{"formula": "zirconium tin oxide ZrSnO₄", "sg": "Pmma, No. 51", "xc": "r²SCAN+rVV10", "remark": "doubtful: it includes the strain energy of another functional's geometry", "heat of formation [eV atom⁻¹]": -2.84}
{"formula": "La₅Pt₂ intermetallic", "sg": "C2/c, No. 15", "case": "(001)-oriented surface, 7.2 Å film", "xc": "SG4", "remark": "doubtful: it includes the strain energy of another functional's geometry", "surface energy per unit area [J/m2]": 0.96}
{"formula": "Ni₇Cu₂ intermetallic", "sg": "P6̄2m, No. 189", "case": "(101̄0)-oriented surface, 5.9 Å film", "xc": "r²SCAN", "surface energy per unit area [J/m2]": 1.92}
{"formula": "BaZn2AlSn", "sg": "I4mm", "case": "Ga substituting for Al, 1 in 5", "xc": "GGA-PBEsol", "substitutional energy [eV]": -0.30}
{"formula": "FeN4", "sg": "P-1", "case": "(110) surface, 3.6 Å film", "xc": "GGA-PBEsol", "magnetization M [μB/atom]": 0.40}
{"formula": "IrCo intermetallic", "sg": "R3̄m, No. 166", "case": "(101̄1)-oriented surface, 9.1 Å film", "xc": "DFT-LDA", "remark": "doubtful: the cells may differ in a second way, such as a distortion that only some of them made, so their differences needn't come from the stated change", "work function [eV]": 5.20}
{"formula": "inverse Heusler Fe₂CoGe", "xc": "PET-OMat-S (machine-learned potential)", "arithmetic mean of the Voigt and Reuss shear moduli [GPa]": 84.33, "modulus of elasticity (Hill average) [GPa]": 221.8, "c11 [GPa]": 264.2, "c12 [GPa]": 167.0, "c44 [GPa]": 121.9, "νH": 0.315}
{"formula": "CdZn₅SeTe₅", "sg": "P3m1, No. 156", "case": "antimony-on-selenium substitution, 1 in 4", "xc": "HSE", "remark": "doubtful", "calculated maximum gap around the Fermi energy [eV]": 1.633, "net spin magnetic moment per cell [μB]": 0.000, "largest single-site spin moment (m_max) [μB]": 0.000}
{"formula": "ordered In₀.₇₅Ga₀.₂₅As", "sg": "Amm2, No. 38", "xc": "r²SCAN", "mean atomic volume [Å3/atom]": 28.5}
{"formula": "ordered PbTe₀.₈₇₅Se₀.₁₂₅", "sg": "Fmm2, No. 42", "xc": "r²SCAN", "mixing energy relative to PbTe and PbSe in the Cmcm structure [meV/atom]": 5.684}
{"formula": "Pt₂Cu₂Al intermetallic", "sg": "R3̄m, No. 166", "case": "iron-on-platinum substitution, 1 in 14", "xc": "r²SCAN", "unit-cell edge length a [Å]": 2.723, "c-axis lattice parameter [Å]": 32.05, "average distance from the impurity site to the 12 nearest atoms [Å]": 2.719, "relative change in volume per atom [%]": -0.457}
{"formula": "Ba2MgP2", "sg": "Ibam", "case": "neutral Mg interstitial, 30-atom cell, from the pure elements", "xc": "DFT-LDA", "remark": "doubtful: it includes the strain energy of another functional's geometry", "E_form [eV]": 0.98}
{"formula": "Mg₃Pd intermetallic", "sg": "P6₃/mmc, No. 194", "case": "(112̄0)-oriented surface, 11.5 Å film", "xc": "r²SCAN+SOC", "work function [eV]": 3.87}
{"formula": "vacancy-ordered double perovskite Cs2TeCl6", "sg": "Fm-3m", "case": "(111) surface, 18.1 Å film", "xc": "optB88-vdW", "electron affinity (EA) [eV]": 3.58}
{"formula": "TiNb₂Ru₃ intermetallic", "sg": "P4/mmm, No. 123", "case": "(110)-oriented surface, 8.6 Å film", "xc": "HSE", "density of states within about 0.2 eV of the Fermi energy [states/eV per atom]": 0.519}
{"formula": "Mg₂LaZn₄ intermetallic", "sg": "I4/mmm, No. 139", "case": "(100)-oriented surface, 3.5 Å film", "xc": "optB88-vdW", "work function [eV]": 3.09}
{"formula": "ordered Hg₀.₄Zn₀.₆Te", "sg": "Cm, No. 8", "xc": "GGA-PBEsol", "remark": "without LO-TO splitting", "top zone-centre optical mode [cm-1]": 182}
{"formula": "Sc₁₂In₃Sn intermetallic", "sg": "P4/mmm, No. 123", "case": "cadmium-on-indium substitution (site 1 of 2), 1 in 6", "xc": "DFT-LDA", "density of states within about 0.4 eV of the Fermi energy [states/eV per atom]": 1.500}
{"formula": "iridium platinum silicide IrPtSi₄", "sg": "Fddd, No. 70", "case": "antimony-on-silicon substitution, 1 in 16", "xc": "GGA-PBEsol", "density of states within about 0.4 eV of the Fermi energy [states/eV per atom]": 0.206}
{"formula": "barium palladium zinc antimonide BaPdZnSb₂", "sg": "P4/nmm, No. 129", "case": "(110)-oriented surface, 7.1 Å film", "xc": "HSE", "work function [eV]": 3.89}
{"formula": "vanadium iron germanide V₄FeGe₃", "sg": "I4/mcm, No. 140", "case": "(101)-oriented surface, 8.5 Å film", "xc": "GGA-PBEsol", "density of states within about 0.2 eV of the Fermi energy [states/eV per atom]": 0.768, "spin polarization ratio near the Fermi energy [%]": 5.73, "largest single-site spin moment (m_max) [μB]": 1.927}
{"formula": "Ca₆VSO₇", "sg": "F4̄3m, No. 216", "xc": "r²SCAN", "density of states within about 0.4 eV of the Fermi energy [states/eV per atom]": 0.274, "spin polarization ratio near the Fermi energy [%]": 100, "largest single-site spin moment (m_max) [μB]": 1.029}
{"formula": "potassium technetium chloride KTcCl₃", "sg": "Cc, No. 9", "case": "neutral chlorine self-interstitial, 40-atom cell, from the pure elements", "xc": "GGA-PBEsol", "E_form [eV]": -0.80}
{"formula": "CaPd₆Cu₆ intermetallic", "sg": "C2/m, No. 12", "case": "neutral palladium vacancy (site 1 of 3), 26-atom cell", "xc": "HSE", "density of states within about 0.4 eV of the Fermi energy [states/eV per atom]": 0.215}